Calculated properties

## Ga dangling bond (backed by two As and one O) with Si in place of the Ga near the interface of Al2O3 on cation-terminated In0.5Ga0.5As(001), 0.4 Å into the In0.5Ga0.5As from interface 1, the upper cation-terminated (001) face of In0.5Ga0.5As against Al2O3
HISS results
remark: one site in one model; shallow levels aren't counted; the defect moves or rebonds away from this site
preferred charge state in the p-type limit (Fermi level at the In0.5Ga0.5As VBM): 2 e
most stable defect charge when the Fermi energy is at the bottom of the In0.5Ga0.5As conduction band: 0.00 e